{"compound": "Sr₂GeO₃", "space_group": "P-1", "method": "r²SCAN", "volume [Å³/atom]": 18.2}